cubic diamond (C), substitutional Cd atom, charge +1, spin 3/2, about Td symmetry, nucleus: C with 3 C at 1.49 Å and 1 Cd at 1.92 Å, with the most spin, mean of 4 alike / DD-PBE0 on HSE06 geometries / A_iso(¹³C) 16.3 MHz / axial component b of the carbon-13 hyperfine tensor (A∥ = a + 2b) 17.2 MHz / Voronoi spin population of the atom 0.422 electrons
4H-SiC in P63mc, Mg on Si's site next to Sc on Si's site, 4H polytype, charge 0, spin 3/2, on the hexagonal site of Si and the quasi-cubic site of Si, about Cs symmetry, nucleus: C with 3 Si at 1.85 to 1.86 Å and 1 Mg at 2.11 Å, 3.29 Å from the atom with the most spin, mean of 2 alike / HSE06 hybrid DFT (remark: the ground state is unsure) / A_iso(¹³C) 12.4 MHz / axial component b of the carbon-13 hyperfine tensor (A∥ = a + 2b) 13.3 MHz / Voronoi spin population of the atom 0.422 electrons / integrated s spin density inside the atomic PAW sphere 0.013 electrons / local p-channel spin population (PAW-sphere projection) 0.233 electrons
h-BN in P63/mmc, C on B's site next to C on N's site, at the measured lattice, charge +1, spin 1/2, about C2v symmetry, nucleus: C with 2 N at 1.36 Å and 1 C at 1.43 Å, part of the defect, 1.43 Å from the atom with the most spin / PBEsol on HSE06 geometries / A_iso(¹³C) -15.6 MHz / axial component b of the carbon-13 hyperfine tensor (A∥ = a + 2b) -1.64 MHz / Voronoi spin population of the atom 0.032 electrons
AlN, C substituting for N paired with Hf substituting for Al, charge -1, spin 1/2, about Cs symmetry, nucleus: C with 3 Al at 1.90 to 1.91 Å and 1 Hf at 2.05 Å, part of the defect, 2.05 Å from the atom with the most spin / DD-PBE0 on HSE06 geometries (remark: rough, as it's sensitive to the k-mesh) / A_iso(¹³C) 6.41 MHz / axial component b of the carbon-13 hyperfine tensor (A∥ = a + 2b) 1.02 MHz
quartz (SiO₂) in P3₂21, C substituting for O paired with S substituting for O, charge +1, spin 1/2, about C1 symmetry, nucleus: C with 1 S at 1.76 Å and 2 Si at 1.86 Å, part of the defect and with the most spin / HSE06 hybrid DFT / A_iso(¹³C) 82.0 MHz / axial component b of the carbon-13 hyperfine tensor (A∥ = a + 2b) 67.9 MHz / Voronoi spin population of the atom 0.734 electrons / integrated s spin density inside the atomic PAW sphere 0.024 electrons / local p-channel spin population (PAW-sphere projection) 0.374 electrons
diamond cubic Si in Fd-3m, Bi on Si's site next to C on Si's site, charge 0, spin 1/2, about C3v symmetry, nucleus: C with 3 Si at 1.93 Å and 1 Bi at 2.60 Å, part of the defect and with the most spin / HSE06 hybrid DFT / A_iso(¹³C) 122 MHz / axial component b of the carbon-13 hyperfine tensor (A∥ = a + 2b) 27.5 MHz / Voronoi spin population of the atom 0.312 electrons / integrated s spin density inside the atomic PAW sphere 0.022 electrons / local p-channel spin population (PAW-sphere projection) 0.160 electrons